compound	space group	case	method	remark	result
C15H10Te2	P-1	-	rVV10	-	volume per atom 11.6 Å³/atom
AlCuO5Sc2	P3m1, No. 156	fixed Sc2CuGaO5 cell	HSE06	-	calculated minimum direct band gap 1.377 eV
Co4FeNi8	C2/m, No. 12	under 8 GPa pressure	HSE12	-	density of states within about 0.4 eV of the Fermi energy 0.283 states/eV per atom; spin polarisation near the Fermi level -33.00 %; maximum local spin moment 3.356 μB
BaCl2HgO2Pb	Cm, No. 8	-	r2SCAN	-	mean first-shell distance ⟨R⟩ for the Cl site 3.599 Å
BiS6ScY2	C2/m, No. 12	-	PBEsol	-	mean bond length between the Bi site and its 6 nearest neighbours 2.766 Å
BaBiO3	Pm-3m	at 8 GPa	r2SCAN	-	density of states within about 0.2 eV of the Fermi energy 0.142 states/eV per atom
AlCl4GaHg2	Cm, No. 8	-	PBEsol	-	hole eff. mass (directional harmonic avg.) 0.192 m_0; Voigt–Reuss–Hill shear modulus 4.56 GPa; Young's modulus (Voigt–Reuss–Hill average) 12.06 GPa; Poisson's ratio (Voigt–Reuss–Hill average) 0.321; longitudinal acoustic velocity (polycrystalline average) 1.905 km/s; isotropic aggregate VS 0.979 km/s
CoPd3Pt12	P4/mmm, No. 123	-	MACE-MPA-0 (machine-learned potential)	-	frequency of the lowest Γ-point optical mode (negative values denote imaginary frequencies) 42.46 cm-1
TaCrPt6	P-6m2	-	HSE06	-	density of states within about 0.2 eV of the Fermi energy 0.474 states/eV per atom; spin polarisation near the Fermi level 27.84 %; maximum local spin moment 3.486 μB
CTe2	Pbcn	-	rVV10	-	volume per atom 33.7 Å³/atom
AlCuF6	R-3, No. 148	-	PBEsol	doubtful	hole eff. mass (directional harmonic avg.) 4.978 m_0
Co2Ta	Fd-3m, No. 227	-1.5% isotropic strain within the (001) plane	HISS	-	calculated E_gap 0.00 eV
Ag2AsS3SeZn	P1, No. 1	-	r2SCAN	-	density of states within about 0.4 eV of the Fermi energy 0.292 states/eV per atom
Cu2FrLiNa2P2	C2/m, No. 12	under 4 GPa pressure	PBEsol	-	maximum first-shell bond length around phosphorus 2.397 Å; dilatation ΔV/V -15.03 %
MoNbS4	R3m, No. 160	-	r²SCAN+D3(BJ)	-	density of states within about 0.2 eV of the Fermi energy 0.440 states/eV per atom
AuCaGa6	P4/mmm, No. 123	+3% isotropic strain within the (001) plane	PBEsol	-	calculated E_gap 0.00 eV
Cs2NaMnH6	P-3m1	spins parallel	AM05	-	net magnetization 0.20 μ_B/atom
AlAuHfPd	F-43m, No. 216	-	r2SCAN	-	bulk modulus B 164 GPa
Al2Ga2S5Se	C2, No. 5	+0.75% isotropic strain within the (001) plane	r2SCAN	-	hole eff. mass (directional harmonic avg.) 0.661 m_0; E(ε) − E(0) 1.254 meV per atom; average in-plane stress (σxx + σyy)/2 (tensile > 0) 1.528 GPa
Ag3BiO4	Amm2	-	AM05	-	calculated E_gap 0.00 eV
Mo3Ti4	C2/m, No. 12	+1.5% isotropic strain within the (100) plane	r2SCAN	-	unit-cell edge length a 9.463 Å; lattice constant b 4.537 Å; cell parameter along the c axis 5.364 Å; density 6.961 g cm⁻³; average distance from each atom to its closest neighbor 2.653 Å; minimum first-shell coordination distance d_min of Mo 2.595 Å
Pt3V2	Immm, No. 71	+3% isotropic strain within the (100) plane	MACE-MPA-0 (machine-learned potential)	-	E(ε) − E(0) 35.44 meV per atom; average in-plane stress (σxx + σyy)/2 (tensile > 0) 12.43 GPa
Mg4Te5Zn	R-3m, No. 166	-	r²SCAN+rVV10	doubtful: it includes the strain energy of another functional's geometry	formation enthalpy -0.82 eV/atom
GeNSr2Zn	P2_1/m, No. 11	-	PET-OMat-S (machine-learned potential)	-	formation enthalpy -0.56 eV/atom
Cl6In2Zr	P-3m1, No. 164	-	SCAN+rVV10	-	calculated minimum direct band gap 3.253 eV
AgMn2SbTe4	I-42m, No. 121	fixed AgCu2SbTe4 cell	r2SCAN	-	density of states within about 0.2 eV of the Fermi energy 0.247 states/eV per atom; spin polarisation near the Fermi level -8.54 %; maximum local spin moment 4.322 μB
IrSi2V5	P-4m2, No. 115	-	TM	doubtful: it includes the strain energy of another functional's geometry	formation enthalpy -0.67 eV/atom
BiCu6In2Sb	P-6m2, No. 187	-	MACE-MPA-0 (machine-learned potential)	-	frequency of the lowest Γ-point optical mode (negative values denote imaginary frequencies) -32.43 cm-1
Ag2Ni7	P-62m, No. 189	-	r2SCAN	-	formation enthalpy 0.28 eV/atom
CsRbNiI5	Imm2	-	r2SCAN	-	electron effective mass m* 1.41 m_0
SeTeZr	I2_12_12_1, No. 24	uniaxial strain ε = +1% along [010]	PBEsol	-	median optical transition energy 3.209 eV; E(ε) − E(0) 0.171 meV per atom; uniaxial normal stress (compression negative) 0.169 GPa
Ge2MoSi4Zr2	C2, No. 5	under 6 GPa pressure	WC	-	density of states within about 0.2 eV of the Fermi energy 0.254 states/eV per atom